DFT results

Q: What does RPBE//rev-vdW-DF2 give for SiH3N(CH3)2 on CoSi2(111), Si-terminated, precovered with iPr-dad (0.7 nm⁻²) (1.49 nm² cell, iPr-dad: 1,4-diisopropyl-1,4-diazabutadiene) (remark: the same calculation in rev-vdW-DF2 missed its lab check on clean surfaces; it may split as it lands)?
A: The chemisorption or physisorption energy (negative if bound) is 0.27 eV.

Q: What does ωB97M-V//r²SCAN+rVV10 give for acetic acid adsorbed on hydroxylated α-Al2O3(0001), with 5.1 terminal OH and 5.1 bridging OH per nm² (coverage 0.73 per nm², intact) (remark: not checked against measurements; a bond of the surface opens)?
A: The E_slab+ads − E_slab − E_ads,free is -1.42 eV.

Task: estimate the RPBE//rev-vdW-DF2 result for adsorbed SiBr2I2 on the Mo–Si-terminated t-MoSi2(110) surface (t = tetragonal) (remark: the same calculation in rev-vdW-DF2 missed its lab check).
Answer: chemisorption or physisorption energy (negative if bound) -1.31 eV and reaction energy of formation from gaseous HBr, SiH4, HI and H2 -3.78 eV

Q: What does optB88-vdW//rev-vdW-DF2 give for I adatom on Si-terminated Mo5Si3(110) (remark: the same calculation in rev-vdW-DF2 missed its lab check)?
A: The chemisorption or physisorption energy (negative if bound) is -3.08 eV and the E_f (vs. HI(g), H2(g)) is -2.00 eV.

Task: estimate the RPBE//rev-vdW-DF2 result for HI adsorbed on Si-terminated Mo3Si(110) precovered with 5.9 I per nm² (1.35 nm² cell) (remark: the same calculation in rev-vdW-DF2 missed its lab check on clean surfaces).
Answer: chemisorption or physisorption energy (negative if bound) 0.07 eV

Q: What does r²SCAN+rVV10//rev-vdW-DF2 give for NH3 on (CH3)3CN/Mo(321) at a precoverage of 3.0 (CH3)3CN/nm² (1.67 nm² cell) (remark: the same calculation in rev-vdW-DF2 missed its lab check on clean surfaces; the layer rearranges into a lower form than its reference; the search may have missed a lower arrangement of the layer)?
A: The chemisorption or physisorption energy (negative if bound) is -1.09 eV.

Q: What does optB88-vdW//rev-vdW-DF2 give for Ru(acac)3 adsorbed on Al-terminated RuAl(100) precovered with 11.2 H per nm² (1.61 nm² cell, acac: acetylacetonate) (remark: the same calculation in rev-vdW-DF2 missed its lab check on clean surfaces)?
A: The chemisorption or physisorption energy (negative if bound) is -5.48 eV and the change in E_ads with respect to the pristine surface (positive = less strongly bound) is -1.63 eV.

Task: estimate the r²SCAN+rVV10//rev-vdW-DF2 result for NHNH adsorbed on Ir(100) (remark: the same calculation in rev-vdW-DF2 missed its lab check).
Answer: chemisorption or physisorption energy (negative if bound) -3.62 eV and E_f (vs. NH3(g), H2(g)) -0.04 eV

Task: estimate the RPBE-D3//r²SCAN+rVV10 result for BF3 on the aminated (001) surface of monoclinic HfO2, carrying 3.8 bridging NH2 and 3.8 bridging OH groups per nm² (coverage 0.95 per nm², intact) (remark: not checked against measurements; the surface is metastable, as it has a lower form).
Answer: E_slab+ads − E_slab − E_ads,free -1.14 eV

Q: What does rev-vdW-DF2//r²SCAN+rVV10 give for SiMe3(NMe2) adsorbed on fluorinated rutile GeO2(110), with 5.6 terminal F and 5.6 bridging F per nm² (coverage 0.93 per nm², intact) (remark: not checked against measurements; the gap nearly closes, so it's sensitive to the cell and method; depends on the slab's thickness)?
A: The E_slab+ads − E_slab − E_ads,free is -0.98 eV.

Task: estimate the RPBE//rev-vdW-DF2 result for Al(CH3CH(CH2)CH3)3 adsorbed on Al/Sc-terminated Al3Sc(111) precovered with 2.5 CH3CH(CH2)CH3 per nm² (2.03 nm² cell) (remark: the same calculation in rev-vdW-DF2 missed its lab check on clean surfaces).
Answer: chemisorption or physisorption energy (negative if bound) 2.14 eV and change in E_ads with respect to the pristine surface (positive = less strongly bound) 1.77 eV

Task: estimate the r²SCAN+rVV10//rev-vdW-DF2 result for NiCl2_ad on the NiAl(110) facet terminated by both Al and Ni and already bearing H adatoms at an areal density of 12.8 nm⁻² (0.94 nm² cell) (remark: the same calculation in rev-vdW-DF2 missed its lab check on clean surfaces; the layer rearranges into a higher form than its reference, and a lower one may exist).
Answer: chemisorption or physisorption energy (negative if bound) -2.75 eV and change in E_ads with respect to the pristine surface (positive = less strongly bound) 0.01 eV